Q: What does RPBE give for Sn on the Al sublattice at the Σ5 (310)[001] symmetric tilt GB of θ-phase CuAl$_2$ (one impurity atom per 0.91 nm²) (remark: not checked against measurements)?
A: The segregation energy at the most stable site, relative to a substitutional site in bulk CuAl$_2$ (negative = favorable segregation) is -0.26 eV.